Computed values

With rev-vdW-DF2, we obtain for SiH2Cl on Ni-terminated delta-Ni2Si(100) (axes b < a < c) a shortest bond from adsorbate Si to surface Ni of 2.22 Å, a shortest bond from adsorbate Si to surface Si of 2.93 Å, a shortest bond from adsorbate H to surface Ni of 1.63 Å, a Si-H bond length within the adsorbate of 1.66 Å and a Si-Cl bond length within the adsorbate of 2.07 Å. Calculations on SiH2(NMe2)2 adsorbed on bare NiSi(010), in the setting Pnma, whose b is the shortest axis (molecular adsorption, coverage 0.89 nm⁻²) with vdW-DF2 (remark: the thin slab distorts; the surface is metastable, as it has a lower form) yield a shortest bond from adsorbate Si to surface Ni of 2.28 Å.